{"compound": "SiH2CH3 adsorbed on Si-terminated Mo3Si(110) precovered with 17.7 Si per nm²", "system": "1.35 nm² cell", "method": "rev-vdW-DF2", "remark": "this method missed its lab check on clean surfaces; the search may have missed a lower arrangement of the layer", "formation energy w.r.t. CH4(g) + SiH4(g) + H2(g) [eV]": -0.38, "adsorption energy relative to that on the clean surface (positive = destabilized) [eV]": 0.69}
{"compound": "Co(CH3N(CH2)CH2CH2N(CH3)CH3) adsorbed on Al/Co-terminated CoAl(110) precovered with 2.2 I per nm²", "system": "0.91 nm² cell", "method": "RPBE//rev-vdW-DF2", "remark": "the same calculation in rev-vdW-DF2 missed its lab check on clean surfaces", "formation energy relative to Co(s), CH4(g), NH3(g) and H2(g) [eV]": 8.13, "adsorption energy relative to that on the clean surface (positive = destabilized) [eV]": 0.19}
{"compound": "Zn on Hf's site near the interface of amorphous HfO2 on amorphous InGaZn4O7", "system": "1.7 Å into the amorphous HfO2 from interface 1, at a site bonded to 7 O, Fermi level at the VBM of amorphous InGaZn4O7, against hcp Zn and hcp Hf", "method": "r²SCAN", "remark": "one site in one model; not checked against measurements", "ΔHf (q = -2) [eV]": 10.21}
{"compound": "COOH on Rh(100)", "method": "optB88-vdW//rev-vdW-DF2", "remark": "the same calculation in rev-vdW-DF2 missed its lab check", "formation energy w.r.t. H2O(g) + CH4(g) + H2(g) [eV]": 0.89}
{"compound": "Al(CH3)3Br adsorbed on Al-terminated D023-ZrAl3(110)", "method": "r2SCAN+rVV10//rev-vdW-DF2", "remark": "the same calculation in rev-vdW-DF2 missed its lab check", "formation energy relative to Al(s), HBr(g), CH4(g) and H2(g) [eV]": -0.36}
{"compound": "H* on Al/Ni-terminated NiAl(110) with 3.2 PF3* per nm²", "system": "0.94 nm² of surface per periodic cell", "method": "r2SCAN+rVV10//rev-vdW-DF2", "remark": "the same calculation in rev-vdW-DF2 missed its lab check on clean surfaces", "reaction energy of formation from gaseous H2 [eV]": -0.45, "adsorption energy relative to that on the clean surface (positive = destabilized) [eV]": 0.00}
{"compound": "atomic N on NH-precovered Mo(321) (12.6 NH/nm²)", "system": "1.11 nm² of surface per periodic cell", "method": "r2SCAN+rVV10//rev-vdW-DF2", "remark": "the same calculation in rev-vdW-DF2 missed its lab check on clean surfaces", "energy of formation from NH3(g) and H2(g) [eV]": -0.44, "adsorption energy relative to that on the clean surface (positive = destabilized) [eV]": 0.42}
{"compound": "Ga_i at the a-SiO2/a-InGaZnO4 interface (model no. 2)", "system": "2.3 Å into the amorphous SiO2 from interface 2, bonded to 5 O at charge +3, bonded to 1 O at charge +1, Fermi level at the VBM of amorphous InGaZnO4, against α-Ga", "method": "r²SCAN", "remark": "one site in one model; its depth differs with its charge; not checked against measurements", "ΔHf (q = +2) [eV]": -2.51}
{"compound": "H_i in the interfacial region of Si2N2O on Si(001)", "system": "2.7 Å into the Si from interface 1, bonded to 1 N at charge +1, bonded to 1 Si at charge -1, Fermi level at the VBM of Si, against H2 molecules", "method": "r²SCAN", "remark": "one site in one model; not checked against measurements", "ΔHf (q = 0) [eV]": 1.35, "ΔHf (q = -1) [eV]": 1.83}
{"compound": "one F atom replacing one O atom in amorphous In-Zn oxide (In:Zn atomic ratio 1:2)", "system": "O site, pre-defect bonds 1.96/2.03 Å to Zn and 2.06/2.46 Å to In, EF = EC, vs. ½F2 and ½O2", "method": "HSE06 (relaxed in HSE06)", "remark": "a learned potential made the glass; not checked against measurements; one site in one model", "charged-state formation energy (q = +1) [eV]": -1.82}
{"compound": "oxygen vacancy near the HfO2/GaN(0001) interface", "system": "3.5 Å deep in a-HfO2 on N-face GaN (000-1), interface 2, 4 Hf neighbours, Fermi level at the GaN valence-band maximum, chemical potential from the O2 molecule", "method": "HSE06", "remark": "one site in one model; not checked against measurements", "ΔHf (q = +1) [eV]": 3.00, "ΔHf (q = 0) [eV]": 6.30}
{"compound": "Ir(100) with adsorbed cyclo-CH2CH2CH2CH2CH2CH2CH2CH", "method": "rev-vdW-DF2", "remark": "this method missed its lab check", "energy of formation from CH4(g) and H2(g) [eV]": 4.92}
{"compound": "interstitial O near the interfaces of the HfO2/SiO2 stack on Si(110)", "system": "0.4 Å into the Si from interface 1, the upper (110) face of Si against SiO2, bonded to 2 Si at charge 0, bonded to 2 Si at charge -2, Fermi level at the VBM of Si, against O2 molecules", "method": "HSE06", "remark": "one site in one model; its depth differs with its charge; not checked against measurements", "ΔHf (q = -2) [eV]": 0.15}
{"compound": "Ti(N(CH3)2)3Cp adsorbed on Si-terminated C54-TiSi2(111) precovered with 2.8 (Cp) per nm²", "system": "1.82 nm² of surface per periodic cell", "method": "r2SCAN+rVV10//rev-vdW-DF2", "remark": "the same calculation in rev-vdW-DF2 missed its lab check on clean surfaces", "formation energy relative to gas-phase Ti(N(CH3)2)3Cp [eV]": -0.76}
{"compound": "interstitial H near the Si3N4/GaN(1-100) interface", "system": "2.2 Å into the GaN from interface 2, bonded to 1 N at charge +1, bonded to 3 Ga at charge -1, Fermi level at the VBM of GaN, against H2 molecules", "method": "r²SCAN", "remark": "one site in one model; its rebonding leaves an atom further out short of a bond; not checked against measurements", "ΔHf (q = +1) [eV]": -0.64}
{"compound": "AlH(EtCp) adsorbed on Al-terminated Ni2Al3(10-11)", "method": "r2SCAN+rVV10//rev-vdW-DF2", "remark": "the same calculation in rev-vdW-DF2 missed its lab check", "formation energy w.r.t. Al(s) + CH4(g) + H2(g) [eV]": 6.66}
{"compound": "atomic O on C2H5-precovered Ru(0001) (4.9 C2H5/nm²)", "system": "1.02 nm² of surface per periodic cell", "method": "optB88-vdW//rev-vdW-DF2", "remark": "the same calculation in rev-vdW-DF2 missed its lab check on clean surfaces; the layer has a lower arrangement that the search missed; the search may have missed a lower arrangement of the layer", "energy of formation from H2O(g) and H2(g) [eV]": -0.77, "adsorption energy relative to that on the clean surface (positive = destabilized) [eV]": -0.09}
{"compound": "SiH2 adsorbed on CsCl-type RuSi(110), Ru/Si termination, Si precoverage 8.2 nm⁻²", "system": "0.97 nm² of surface per periodic cell", "method": "r2SCAN+rVV10//rev-vdW-DF2", "remark": "the same calculation in rev-vdW-DF2 missed its lab check on clean surfaces", "energy of formation from SiH4(g) and H2(g) [eV]": -1.16, "adsorption energy relative to that on the clean surface (positive = destabilized) [eV]": -0.34}
{"compound": "CF3C(O)CC(CF3)O on the θ-CuAl2(101) surface terminated by Al and Cu", "method": "rev-vdW-DF2", "remark": "this method missed its lab check", "ΔE_form (ref. H2O(g), CH4(g), HF(g), H2(g)) [eV]": 8.18}
{"compound": "SiH2I on Si-terminated CoSi2(111) with a preadsorbed CO density of 3.6 × 10¹⁴ cm⁻²", "system": "1.12 nm² of surface per periodic cell", "method": "rev-vdW-DF2", "remark": "this method missed its lab check on clean surfaces", "formation energy w.r.t. SiH4(g) + HI(g) + H2(g) [eV]": -1.47, "adsorption energy relative to that on the clean surface (positive = destabilized) [eV]": 0.33}
{"compound": "substitutional N at the O site in amorphous InGaZnO4 quenched at 270 K/ps", "system": "O site whose first shell was Ga (1.87, 1.92 Å), In (2.18 Å) and Zn (2.22 Å), electron chemical potential at the CBM, atomic chemical potentials set by ½N2 and ½O2", "method": "HSE06 (relaxed in HSE06)", "remark": "a learned potential made the glass; not checked against measurements, and a related check on crystals missed; one site in one model; may include the glass's own relaxation", "charged-state formation energy (q = +1) [eV]": 5.06}
{"compound": "oxygen vacancy near the HfO2/GaAs(110) interface", "system": "2.0 Å into the amorphous HfO2 from interface 1, the upper (110) face of GaAs against HfO2, at a site bonded to 3 Hf, Fermi level at the VBM of GaAs, against O2 molecules", "method": "r²SCAN", "remark": "one site in one model; a lower structure may be missing; not checked against measurements", "ΔHf (q = +2) [eV]": 6.15}
{"compound": "P_In near the Al2O3/In-terminated InP(001) interface", "system": "0.9 Å into the InP from interface 1, the upper cation-terminated (001) face of InP against Al2O3, at a site bonded to 2 O + 2 P, Fermi level at the VBM of InP, against black P and tetragonal In", "method": "HISS", "remark": "one site in one model; a charge may be bound only by the small cell; a hybrid's energy for a metal is a doubtful reference; not checked against measurements", "ΔHf (q = +1) [eV]": -0.18}
{"compound": "CH3CCHCCH2* on Al-terminated RuAl(100) precovered with 7.4 Al*/nm²", "system": "1.07 nm² of surface per periodic cell", "method": "optB88-vdW//rev-vdW-DF2", "remark": "the same calculation in rev-vdW-DF2 missed its lab check on clean surfaces", "energy of formation from CH4(g) and H2(g) [eV]": 4.51, "adsorption energy relative to that on the clean surface (positive = destabilized) [eV]": -0.36}
{"compound": "CH2CN adsorbed on Ni/Si-terminated NiSi(010) (axes b < a < c)", "method": "r2SCAN+rVV10//rev-vdW-DF2", "remark": "the same calculation in rev-vdW-DF2 missed its lab check", "formation energy w.r.t. CH4(g) + NH3(g) + H2(g) [eV]": 2.45}
{"compound": "O vacancy in amorphous Sn–Zn–O with a cation ratio Sn:Zn of 2:1", "system": "site-averaged, Fermi level at the conduction band minimum (n-type limit), ½O2 reference", "method": "HISS", "remark": "a learned potential made the glass; not checked against measurements; some of its traps are shallow in r2SCAN, and may ionise in a larger cell", "charged-state formation energy (q = 0) [eV]": 3.74}
{"compound": "C vacancy near the SiO2/4H-SiC interface, with SiO2 on both polar faces", "system": "3.1 Å into the 4H-SiC from interface 2, the C face, (000-1), of 4H-SiC against SiO2, at a site bonded to 4 Si, Fermi level at the VBM of 4H-SiC, against graphite", "method": "HSE06", "remark": "one site in one model; involves a charge that breaks a bond of the interface's own; not checked against measurements", "ΔHf (q = -1) [eV]": 7.04, "ΔHf (q = -2) [eV]": 9.81}
{"compound": "silicon on the aluminum site near the interface of a-Al2O3 on a-InGa3Zn2O8", "system": "1.2 Å into the amorphous Al2O3 from interface 2, at a site bonded to 4 O, Fermi level at the VBM of amorphous InGa3Zn2O8, against Si and fcc Al", "method": "HISS", "remark": "one site in one model; a hybrid's energy for a metal is a doubtful reference; not checked against measurements", "ΔHf (q = +1) [eV]": -3.28}
{"compound": "O_i point defect near the interface of a-Al2O3 on a-SiO2", "system": "0.9 Å into amorphous Al2O3 from interface 2, bonded to 4 Al at charge +2 and to 4 Al at charge -2, EF at the VBM of amorphous Al2O3, O2 molecule reference", "method": "r²SCAN", "remark": "one site in one model; the defect moves or rebonds away from this site; not checked against measurements", "ΔHf (q = 0) [eV]": 0.85, "ΔHf (q = -2) [eV]": 1.92}
{"compound": "interstitial-type O defect near the interface of a monoclinic HfO2(001) layer on non-crystalline SiO2", "system": "0.1 Å into the amorphous SiO2 from interface 2, bonded to 2 Si at charge 0, bonded to 2 Si at charge -2, Fermi level at the VBM of monoclinic HfO2, against O2 molecules", "method": "r²SCAN", "remark": "one site in one model; the defect moves or rebonds away from this site; not checked against measurements", "ΔHf (q = 0) [eV]": 1.51}
{"compound": "interstitial C near the interface of amorphous Al2O3 on amorphous InGaZn4O7", "system": "1.3 Å into the amorphous Al2O3 from interface 2, bonded to 2 O + 1 Zn at charge +2, bonded to 1 Al + 1 In + 2 O at charge 0, Fermi level at the VBM of amorphous InGaZn4O7, against graphite", "method": "r²SCAN", "remark": "one site in one model; includes a wider rearrangement of the stack; not converged with the cell's size; not checked against measurements", "ΔHf (q = +1) [eV]": 2.59, "ΔHf (q = 0) [eV]": 4.26}
{"compound": "arsenic vacancy near the Al2O3/In0.5Ga0.5As(110) interface", "system": "7.1 Å into the In0.5Ga0.5As from interface 1, the upper (110) face of In0.5Ga0.5As against Al2O3, at a site bonded to 2 Ga + 2 In, Fermi level at the VBM of In0.5Ga0.5As, against grey As", "method": "HISS", "remark": "one site in one model; includes a wider rearrangement of the stack; not checked against measurements", "ΔHf (q = -2) [eV]": 5.45, "ΔHf (q = -3) [eV]": 6.64}